Computed values

compound  symmetry  functional  formation energy [eV per atom]  observed
YSc3(BO3)4  R32  r2SCAN  -3.28  -
MgAl2Te4  I-4, #82  r2SCAN+rVV10  -0.69  -
NaLuO2  R-3m, #166  HSE06  -2.88  -
Ca2PbO4  Pbam, #55  HSE06  -2.14  -
ThO(CN2)  Cmcm, #63  r2SCAN  -1.69  -
Cs2LiTbF6  Fm-3m, #225  r2SCAN  -3.59  -
Cu4TiS4  I-42m  r2SCANh  -0.78  -
YRhO3  Pnma, #62  r2SCAN  -2.44  -
La3Si2  Cmmm, #65  r2SCAN  -0.60  -
Rh6BiAs4  P-6m2, #187  r2SCAN  -0.41  -
Lu5SbTe4  R-3m, #166  r2SCAN  -1.25  -
As2O5  P212121  r2SCAN  -1.21  formation enthalpy = -221.1 kcal/mol, or -1.37 eV/atom (298 K)
PbTmBiS4  Pnma, #62  r2SCAN+rVV10  -1.23  -
PbTe  R-3m, #166  r2SCAN+rVV10  -0.47  PbTe (Fm-3m): formation enthalpy = -70.7 kJ/mol (298 K)
Y2SiI  R-3m, #166  r2SCAN  -1.05  -
PbICl  Pnma, #62  rev-vdW-DF2  -0.99  -
Ag3VO4  P-43n  r2SCAN  -1.23  -
K3AgW2O8  C2/c, #15  r2SCAN  -2.12  -
ScB2C2  Pbam, #55  r2SCAN  -0.54  -
ScZr2Te  I-4, #82  r2SCAN  -0.64  -
CdIn2Se4  P-42m, #111  r2SCAN+rVV10  -0.71  -
CeB2  P6/mmm, #191  r2SCAN  -0.53  -
TiCuSn  P6_3mc, #186  r2SCAN+rVV10  -0.27  -
ThIrSb  F-43m, #216  r2SCAN+rVV10  -1.02  -